crystal, symmetry, system, functional, mean transverse strain [%]
rhombohedral Ti2Zr2HfN5, #166, uniaxially strained by +1% along [0001], GGA-PBEsol, -0.289